Simulation summary

With PBE0, we obtain for Ca on Ga's site next to a vacancy of Ga in β-Ga2O3 (C2/m) (remark: Ca_Ga–v_Ga can rearrange into a lower defect) a metastable charge-state transition level (-/2-) referenced to the VBM of 2.89 eV. With DFT-r2SCAN, we obtain for Ba on Hf's site next to In on Hf's site in monoclinic HfO2 (P21/c) a metastable charge-state transition level (2-/3-) referenced to the VBM of 1.39 eV.